Calculated properties

r2SCAN run on Ta2CN (P4/mmm), (001) surface (remark: on the TaN side of (001), N next to Ta, H to N) finished: energy of NH3's fragments side by side in r2SCAN = -0.11 eV
r2SCAN run on Sr2InAl3 (Cm), (001) surface (remark: on the SrAl side of (001), N next to Sr, H to Al) finished: energy of NH3's fragments side by side in r2SCAN = -1.01 eV
r2SCAN run on (210) ErMnGe surface (Pnma) (remark: on (210), next to Er and Mn) finished: energy of NH3's fragments side by side in r2SCAN = -1.65 eV
r2SCAN run on (20-1) Mn2Fe3 surface (C2/c) (remark: on (20−1), next to Fe and Mn) finished: energy of NH3's fragments side by side in r2SCAN = -1.24 eV